Calculated properties

optB88-vdW//rev-vdW-DF2 gives the reaction W(cyclo[CCHCHCHCHCH])* → W* + cyclo[CCHCHCHCHCH]* on Si-terminated tetragonal WSi2(112) precovered with 14.5 Si per nm² (simulation cell of 1.24 nm² in the surface plane) (remark: the same calculation in rev-vdW-DF2 missed its lab check on clean surfaces' barriers; the surface itself rearranges; the layer rearranges into a higher form than its reference, and a lower one may exist; the search may have missed a lower arrangement of the layer) an activation energy from the adsorbed reactant of 0.81 eV.